Calculated properties

At the ωB97X-D3(BJ) level, gaseous HSCH2CH2SH⁺ (doublet, cation of: 1,2-ethanedithiol) shows a net charge on each SH group from Hirshfeld population analysis of 0.37 e, a net charge on each CH2 group from Hirshfeld population analysis of 0.13 e, a Hirshfeld spin population of each SH fragment of 0.48 and a Hirshfeld spin population of each CH2 fragment of 0.02.